Simulation summary

PBE+D3(BJ) predicts that Sb on the S site (site 3 of 4) in trigonal S4SnZr (space group P3m1) (dopant: Sb, 6.25%) has a lattice constant a of 3.649 Å, a lattice constant c of 11.73 Å, an average distance from the dopant site to its 3 nearest neighbors of 2.995 Å and a relative change in volume per atom of 0.835 %.
DFT-LDA predicts that a neutral Al vacancy (next to 2 As and 2 Sb) in Al3AsSb2 (space group Imm2) (30-atom cell, from the pure elements) has a defect formation enthalpy ΔHf of 3.11 eV.